| Crystal | Case | Functional | Remark | Energy of reaction with all species adsorbed separately [eV] |
|---|---|---|---|---|
| reaction of adsorbed HI with adsorbed Br to give adsorbed HBr and adsorbed I on Mo(110) pre-covered with 6.2 Br atoms per nm² | lateral cell area: 1.12 nm² | RPBE//rev-vdW-DF2 | not checked against measurements | -0.05 |
| reaction Ru(CH3)Cp(CO)2* + O* → Ru(CH2)Cp(CO)2* + OH* on Ru(0001) | - | r2SCAN+rVV10//rev-vdW-DF2 | this method puts whole depositions too far uphill | 0.00 |